Calculated properties

## C7H5I2NO2 in P-1
DFT (LDA) results
remark: doubtful: it includes the strain energy of another functional's geometry
E_form: -0.23 eV atom⁻¹

## monoclinic AuCuCo6 in P2/m
PET-OMat-S (machine-learned potential) results
E_form: 0.17 eV atom⁻¹

## La2AgGa in Fm-3m
DFT (r2SCAN) results
E_form: -0.46 eV atom⁻¹

## monoclinic GaIn2P3 in C2/m
PBEsol+D3(BJ) results
remark: doubtful: it includes the strain energy of another functional's geometry
E_form: -0.03 eV atom⁻¹

## monoclinic MoCu2O4 in C2/c
DFT (PBEsol) results
E_form: -1.29 eV atom⁻¹

## orthorhombic La4GePTe2 in Imma, ordered, space group Imma, 62% unlike pairs
DFT (r2SCAN) results
E_form: -1.68 eV atom⁻¹

## Sc2SiO in R-3m
SCAN+rVV10 results
E_form: -1.87 eV atom⁻¹

## Pd3Tl2SeS in R3m
DFT (LDA) results
remark: doubtful: it includes the strain energy of another functional's geometry
E_form: -0.39 eV atom⁻¹

## Sr2Pt3LiSb4 in P-4m2
DFT (PBEsol) results
E_form: -0.80 eV atom⁻¹

## InSbSSe2 in P3m1
RPA@r²SCAN results
E_form: -0.48 eV atom⁻¹

## orthorhombic cadmium(II) selenide (CdSe) in Cmcm
PET-OMAD-S (machine-learned potential) results
remark: doubtful: it includes the strain energy of another functional's geometry
E_form: -0.37 eV atom⁻¹
measured: CdSe (α, P63mc): formation enthalpy -141.9 kJ/mol (298.15 K, from vapour pressure at 813-1013 K, Knudsen effusion)

## orthorhombic PbZrSr2O6 in Pmma
DFT (r2SCAN) results
E_form: -2.76 eV atom⁻¹

## tetragonal InCs2Cl5 in P4/mmm
hybrid DFT (HSE06) results
E_form: -1.73 eV atom⁻¹

## orthorhombic C2N2S3 in Pnma
r²SCAN+D4 results
remark: doubtful: it includes the strain energy of another functional's geometry
E_form: 0.35 eV atom⁻¹

## monoclinic GaCr in P21
TM results
remark: doubtful: it includes the strain energy of another functional's geometry
E_form: -0.01 eV atom⁻¹

## orthorhombic Sc6Y2SbAs7 in Imm2
MS-B86bl results
E_form: -1.39 eV atom⁻¹